Simulation summary

We ran RPBE on interfacial diffusion of O at the Ir(111)/TaN(0001) coincidence interface with Ta-terminated WC-type TaN (commensurate 16:13 interface supercell, rotated 13.9°, TaN strained 2.7%/2.7%) (remark: the same calculation in r2SCAN missed its lab check; an idealized interface) and found that its E(substitutional O) − E(most stable O state there) is 1.10 eV and its interstitial O energy relative to the most stable O site there is 0.00 eV.